Relaxed structures from a DFT study of HCO adsorbed on Mo(321) precovered with 2.7 CH2CHCH2 per nm²

They can include metastable forms and reference structures, such as a clean host or a free molecule. Learned potentials proposed many of the starting structures, and made any amorphous part.

A slab (C10H16Mo66O), relaxed in rev-vdW-DF2 with the first 30 atoms held:
93
Lattice="9.9571 0 0 -1.9914 11.1768 0 0 0 25" pbc="T T F"
Mo 0 0 6
Mo 7.966 1.863 6
Mo 5.974 3.726 6
Mo 3.983 5.588 6
Mo 1.991 7.451 6
Mo 0 9.314 6
Mo 2.987 0.532 6.841
Mo 0.996 2.395 6.841
Mo 8.961 4.258 6.841
Mo 6.97 6.121 6.841
Mo 4.978 7.983 6.841
Mo 2.987 9.846 6.841
Mo 5.974 1.065 7.683
Mo 3.983 2.927 7.683
Mo 1.991 4.79 7.683
Mo 0 6.653 7.683
Mo 7.966 8.516 7.683
Mo 5.974 10.379 7.683
Mo 8.961 1.597 8.525
Mo 6.97 3.46 8.525
Mo 4.978 5.322 8.525
Mo 2.987 7.185 8.525
Mo 0.996 9.048 8.525
Mo -0.996 10.911 8.525
Mo 3.983 0.266 9.366
Mo 1.991 2.129 9.366
Mo 0 3.992 9.366
Mo 7.966 5.854 9.366
Mo 5.974 7.717 9.366
Mo 3.983 9.58 9.366
Mo 6.991 0.795 10.214
Mo 4.995 2.678 10.198
Mo 3.006 4.547 10.21
Mo 0.988 6.392 10.235
Mo -0.966 8.248 10.236
Mo 6.994 10.109 10.232
Mo 7.997 3.188 11.048
Mo 3.99 6.922 10.994
Mo 0.042 1.306 11.073
Mo 6.011 5.05 11.079
Mo 2.021 8.765 11.075
Mo 0.024 10.639 11.072
Mo 5.002 0.011 11.83
Mo 3.033 1.885 11.826
Mo 1.02 3.695 11.883
Mo -0.987 5.574 11.917
Mo 6.993 7.464 11.891
Mo 4.993 9.292 11.912
Mo 5.994 2.385 12.747
Mo 4.019 4.257 12.726
Mo 7.951 0.464 12.755
Mo 2.007 6.064 12.764
Mo 7.945 9.806 12.785
Mo 0.027 7.986 12.903
Mo 1.081 10.53 13.44
Mo 8.939 2.943 13.477
Mo 6.965 4.816 13.534
Mo 4.941 6.638 13.504
Mo 2.992 8.49 13.484
Mo 0.968 1.115 13.607
Mo 1.986 3.417 14.21
Mo 4.07 1.598 14.251
Mo 0.018 5.246 14.343
Mo 4.056 10.915 14.343
Mo 8.027 7.083 14.375
Mo 5.915 9.023 14.359
C 1.036 8.8 14.919
C 6.057 6.375 15.299
H 1.05 9.866 15.348
C 9.632 1.6 15.389
C -0.236 8.207 15.431
H 1.942 8.287 15.374
H 8.711 2.267 15.464
H 9.356 0.603 15.749
O 6.588 7.602 15.821
H -0.872 8.976 15.891
C 0.863 2.223 15.959
H 0.712 6.385 16.037
C -0.311 6.854 15.992
C 0.862 3.695 16.102
H 5.931 5.642 16.116
C 5.127 0.783 16.261
H -0.173 4.092 16.287
C 4.986 10.216 16.349
C 6.528 0.421 16.357
H 7.263 1.224 16.406
H 4.947 1.862 16.468
H 1.485 1.634 16.639
H 6.055 10.096 16.604
H 4.4 0.138 16.774
H 1.555 4.086 16.863
H 4.367 9.467 16.861
H -0.823 6.729 16.955

A slab (C10H16Mo66O), relaxed in rev-vdW-DF2 with the first 30 atoms held:
93
Lattice="9.9571 0 0 -1.9914 11.1768 0 0 0 25" pbc="T T F"
Mo 0 0 6
Mo 7.966 1.863 6
Mo 5.974 3.726 6
Mo 3.983 5.588 6
Mo 1.991 7.451 6
Mo 0 9.314 6
Mo 2.987 0.532 6.841
Mo 0.996 2.395 6.841
Mo 8.961 4.258 6.841
Mo 6.97 6.121 6.841
Mo 4.978 7.983 6.841
Mo 2.987 9.846 6.841
Mo 5.974 1.065 7.683
Mo 3.983 2.927 7.683
Mo 1.991 4.79 7.683
Mo 0 6.653 7.683
Mo 7.966 8.516 7.683
Mo 5.974 10.379 7.683
Mo 8.961 1.597 8.525
Mo 6.97 3.46 8.525
Mo 4.978 5.322 8.525
Mo 2.987 7.185 8.525
Mo 0.996 9.048 8.525
Mo -0.996 10.911 8.525
Mo 3.983 0.266 9.366
Mo 1.991 2.129 9.366
Mo 0 3.992 9.366
Mo 7.966 5.854 9.366
Mo 5.974 7.717 9.366
Mo 3.983 9.58 9.366
Mo 6.985 0.812 10.206
Mo 5 2.67 10.217
Mo 2.993 4.53 10.221
Mo 1.013 6.385 10.2
Mo -0.969 8.256 10.221
Mo 6.994 10.119 10.213
Mo 0.04 1.326 11.041
Mo 6.003 5.048 11.025
Mo 8.009 3.174 11.08
Mo 4.025 6.897 11.07
Mo 2.029 8.755 11.058
Mo 0.038 10.621 11.067
Mo 4.975 0.005 11.877
Mo 2.991 1.859 11.882
Mo -0.977 5.596 11.893
Mo 6.959 7.458 11.892
Mo 4.982 9.323 11.874
Mo 0.988 3.748 11.951
Mo 7.996 0.51 12.742
Mo 5.979 2.373 12.745
Mo 7.977 9.854 12.74
Mo 4.017 4.215 12.76
Mo 2.011 6.111 12.821
Mo -0.006 7.965 12.76
Mo 1.034 1.067 13.512
Mo 8.986 2.882 13.488
Mo 6.979 4.81 13.477
Mo 5.025 6.661 13.472
Mo 3.029 8.552 13.511
Mo 1.027 10.363 13.47
Mo 3.908 1.592 14.334
Mo 2.058 3.554 14.339
Mo 7.936 7.313 14.284
Mo 5.912 9.063 14.326
Mo 4.004 10.978 14.281
Mo -0.235 5.301 14.467
C 1.639 6.319 14.906
H 6.906 4.161 15.446
C 2.271 0.2 15.477
C 8.036 3.942 15.459
H 1.166 0.488 15.564
O 1.659 5.137 15.631
H 1.545 7.174 15.603
C 4.372 7.755 15.558
H 3.293 8.087 15.62
H 8.148 2.855 15.685
H 0.356 10.286 15.7
H 4.436 6.676 15.819
H 7.442 6.493 16.21
C 4.921 10.061 16.22
C 3.144 1.034 16.308
C 2.885 2.459 16.259
H 1.779 2.68 16.306
C 8.543 6.232 16.275
C 5.227 8.641 16.345
H 3.807 10.261 16.319
C 8.779 4.812 16.363
H 5.494 10.755 16.846
H 3.443 3.107 16.944
H -0.887 6.871 16.994
H 3.789 0.579 17.063
H -0.495 4.39 17.105
H 5.902 8.252 17.111

A slab (C10H16Mo66O), relaxed in rev-vdW-DF2 with the first 30 atoms held:
93
Lattice="9.9571 0 0 -1.9914 11.1768 0 0 0 25" pbc="T T F"
Mo 0 0 6
Mo 7.966 1.863 6
Mo 5.974 3.726 6
Mo 3.983 5.588 6
Mo 1.991 7.451 6
Mo 0 9.314 6
Mo 2.987 0.532 6.841
Mo 0.996 2.395 6.841
Mo 8.961 4.258 6.841
Mo 6.97 6.121 6.841
Mo 4.978 7.983 6.841
Mo 2.987 9.846 6.841
Mo 5.974 1.065 7.683
Mo 3.983 2.927 7.683
Mo 1.991 4.79 7.683
Mo 0 6.653 7.683
Mo 7.966 8.516 7.683
Mo 5.974 10.379 7.683
Mo 8.961 1.597 8.525
Mo 6.97 3.46 8.525
Mo 4.978 5.322 8.525
Mo 2.987 7.185 8.525
Mo 0.996 9.048 8.525
Mo -0.996 10.911 8.525
Mo 3.983 0.266 9.366
Mo 1.991 2.129 9.366
Mo 0 3.992 9.366
Mo 7.966 5.854 9.366
Mo 5.974 7.717 9.366
Mo 3.983 9.58 9.366
Mo 6.99 0.79 10.212
Mo 4.994 2.674 10.197
Mo 3.006 4.547 10.21
Mo 0.989 6.39 10.235
Mo -0.965 8.247 10.236
Mo 6.998 10.103 10.231
Mo 7.994 3.187 11.04
Mo 3.985 6.924 10.998
Mo 0.04 1.301 11.074
Mo 6.011 5.045 11.079
Mo 2.018 8.768 11.08
Mo 0.024 10.639 11.082
Mo 4.997 0.003 11.845
Mo 3.029 1.886 11.825
Mo 1.018 3.69 11.886
Mo -0.987 5.571 11.912
Mo 6.994 7.46 11.888
Mo 4.995 9.29 11.91
Mo 7.963 0.476 12.731
Mo 6.007 2.371 12.732
Mo 4.02 4.246 12.724
Mo 2.006 6.06 12.765
Mo 7.938 9.807 12.784
Mo 0.032 7.99 12.902
Mo 8.935 2.942 13.473
Mo 6.966 4.808 13.529
Mo 4.934 6.638 13.498
Mo 2.992 8.504 13.501
Mo 1.062 10.551 13.459
Mo 0.967 1.123 13.626
Mo 4.082 1.627 14.249
Mo 1.976 3.413 14.224
Mo 0.014 5.243 14.34
Mo 8.031 7.075 14.368
Mo 5.904 9.025 14.355
Mo 4.008 10.872 14.354
C 1.024 8.793 14.909
C 6.062 6.356 15.281
H 1.033 9.86 15.343
C 9.596 1.59 15.389
C -0.245 8.199 15.429
H 1.931 8.285 15.368
H 8.656 2.227 15.468
H 9.342 0.582 15.735
O 6.59 7.59 15.801
H -0.88 8.969 15.891
C 0.825 2.219 15.957
H 0.71 6.381 16.035
C -0.314 6.847 15.991
C 0.827 3.692 16.101
H 5.936 5.628 16.103
C 5.324 0.959 16.235
H -0.208 4.091 16.28
H 6.096 1.71 16.445
C 4.967 10.211 16.37
C 3.629 10.752 16.519
H 4.32 1.286 16.583
H 1.443 1.631 16.643
H 5.792 10.884 16.646
H 5.093 9.201 16.781
H 2.816 10.084 16.815
H 1.512 4.078 16.871
H -0.827 6.721 16.953

A slab (C10H16Mo66O), relaxed in rev-vdW-DF2 with the first 30 atoms held:
93
Lattice="9.9571 0 0 -1.9914 11.1768 0 0 0 25" pbc="T T F"
Mo 0 0 6
Mo 7.966 1.863 6
Mo 5.974 3.726 6
Mo 3.983 5.588 6
Mo 1.991 7.451 6
Mo 0 9.314 6
Mo 2.987 0.532 6.841
Mo 0.996 2.395 6.841
Mo 8.961 4.258 6.841
Mo 6.97 6.121 6.841
Mo 4.978 7.983 6.841
Mo 2.987 9.846 6.841
Mo 5.974 1.065 7.683
Mo 3.983 2.927 7.683
Mo 1.991 4.79 7.683
Mo 0 6.653 7.683
Mo 7.966 8.516 7.683
Mo 5.974 10.379 7.683
Mo 8.961 1.597 8.525
Mo 6.97 3.46 8.525
Mo 4.978 5.322 8.525
Mo 2.987 7.185 8.525
Mo 0.996 9.048 8.525
Mo -0.996 10.911 8.525
Mo 3.983 0.266 9.366
Mo 1.991 2.129 9.366
Mo 0 3.992 9.366
Mo 7.966 5.854 9.366
Mo 5.974 7.717 9.366
Mo 3.983 9.58 9.366
Mo 6.986 0.81 10.215
Mo 5.001 2.676 10.237
Mo 3.007 4.53 10.213
Mo 0.995 6.395 10.169
Mo -0.986 8.244 10.224
Mo 6.983 10.116 10.219
Mo 0.028 1.32 11.035
Mo 8.007 3.176 11.084
Mo 6.014 5.058 11.068
Mo 4.032 6.891 11.052
Mo 2.026 8.765 11.053
Mo 0.026 10.622 11.058
Mo 4.971 0.013 11.877
Mo 3 1.853 11.874
Mo 1.003 3.735 11.906
Mo -0.979 5.597 11.903
Mo 6.975 7.462 11.924
Mo 4.96 9.307 11.851
Mo 2.003 6.144 12.686
Mo 7.945 9.825 12.739
Mo 7.964 0.491 12.758
Mo 5.98 2.369 12.772
Mo 4.012 4.21 12.79
Mo -0.004 7.956 12.773
Mo 1.022 1.062 13.492
Mo 9.035 2.91 13.481
Mo 7.033 4.826 13.518
Mo 4.95 6.694 13.53
Mo 2.968 8.562 13.475
Mo 0.997 10.35 13.459
Mo 3.861 1.583 14.339
Mo 2.084 3.557 14.316
Mo 3.983 10.867 14.263
Mo -0.06 5.333 14.418
Mo 7.993 7.272 14.37
Mo 5.93 8.996 14.38
C 2.93 5.802 14.569
H 3.886 6.033 15.188
C 2.243 0.194 15.459
H 1.141 0.508 15.531
C 8.255 3.914 15.454
H 7.139 4.17 15.534
O 2 5.314 15.493
H 8.357 2.811 15.63
H 0.314 10.279 15.688
H 7.806 10.039 16.118
C 7.303 9.074 16.239
C 5.056 10.226 16.244
C 3.108 1.021 16.305
C 2.846 2.449 16.265
H 1.745 2.681 16.326
C 9.092 4.726 16.328
C 8.791 6.143 16.313
H 7.677 6.313 16.34
H 7.486 0.056 16.378
C 5.903 9.099 16.581
H 4.033 10.141 16.657
H 7.927 8.351 16.769
H 3.421 3.094 16.939
H -0.634 6.772 17.037
H 3.745 0.561 17.064
H -0.19 4.272 17.059
H 5.449 8.224 17.054

A slab (C10H16Mo66O), relaxed in rev-vdW-DF2 with the first 30 atoms held:
93
Lattice="9.9571 0 0 -1.9914 11.1768 0 0 0 25" pbc="T T F"
Mo 0 0 6
Mo 7.966 1.863 6
Mo 5.974 3.726 6
Mo 3.983 5.588 6
Mo 1.991 7.451 6
Mo 0 9.314 6
Mo 2.987 0.532 6.841
Mo 0.996 2.395 6.841
Mo 8.961 4.258 6.841
Mo 6.97 6.121 6.841
Mo 4.978 7.983 6.841
Mo 2.987 9.846 6.841
Mo 5.974 1.065 7.683
Mo 3.983 2.927 7.683
Mo 1.991 4.79 7.683
Mo 0 6.653 7.683
Mo 7.966 8.516 7.683
Mo 5.974 10.379 7.683
Mo 8.961 1.597 8.525
Mo 6.97 3.46 8.525
Mo 4.978 5.322 8.525
Mo 2.987 7.185 8.525
Mo 0.996 9.048 8.525
Mo -0.996 10.911 8.525
Mo 3.983 0.266 9.366
Mo 1.991 2.129 9.366
Mo 0 3.992 9.366
Mo 7.966 5.854 9.366
Mo 5.974 7.717 9.366
Mo 3.983 9.58 9.366
Mo 6.988 0.813 10.222
Mo 5.002 2.671 10.23
Mo 3.004 4.523 10.197
Mo 1.005 6.374 10.22
Mo -0.981 8.254 10.213
Mo 6.986 10.122 10.21
Mo 4.011 6.902 11.047
Mo 0.032 10.633 11.03
Mo 0.041 1.307 11.076
Mo 8.007 3.204 11.066
Mo 6.013 5.024 11.085
Mo 2.018 8.761 11.054
Mo 6.961 7.446 11.848
Mo 4.992 -0.001 11.877
Mo 2.995 1.873 11.907
Mo 1.012 3.733 11.906
Mo -0.982 5.608 11.918
Mo 4.97 9.331 11.86
Mo -0.005 7.973 12.73
Mo 7.988 0.503 12.757
Mo 6.072 2.366 12.795
Mo 3.984 4.286 12.783
Mo 1.991 6.096 12.765
Mo 7.967 9.8 12.752
Mo 4.991 6.739 13.444
Mo 1.065 1.026 13.464
Mo 9.022 2.952 13.507
Mo 2.986 8.511 13.459
Mo 1.01 10.364 13.495
Mo 6.934 4.837 13.575
Mo 4.111 1.734 14.27
Mo 5.97 9.009 14.267
Mo 3.892 10.857 14.32
Mo 1.862 3.461 14.379
Mo -0.004 5.42 14.358
Mo 7.933 7.147 14.383
C 5.54 3.424 14.715
O 4.103 3.77 14.903
C 0.278 2.053 15.426
H 9.115 2.3 15.514
C 2.207 9.529 15.462
H 1.107 9.857 15.536
H 0.387 0.946 15.584
H 5.985 3.342 15.726
H 2.255 8.445 15.714
C 4.889 0.615 16.216
H -0.164 8.12 16.179
C 7.061 8.404 16.244
H 3.8 0.919 16.262
C 1.116 2.856 16.31
C 0.805 4.272 16.294
H -0.307 4.434 16.342
C -0.698 7.168 16.274
C 3.086 10.358 16.293
H 7.544 9.385 16.398
C 7.85 7.235 16.582
H 6.029 8.364 16.646
H -0.115 6.428 16.823
H 5.507 1.23 16.88
H 1.347 4.909 17.004
H 7.356 6.378 17.047
H 1.771 2.394 17.053
H 3.715 9.896 17.058
